Computed values

Q: What does optB88-vdW give for the point defect P_Ge in La6SiGe2Se3 (P-1, #2) (1 in 6) (remark: doubtful: it includes the strain energy of another functional's geometry)?
A: The ΔE_sub is -1.86 eV.

Q: What does DFT (LDA) give for Ge substituting for Se in zinc-blende BeSe (F-43m) (1 in 27) (remark: doubtful: it includes the strain energy of another functional's geometry)?
A: The ΔE_sub is 4.55 eV.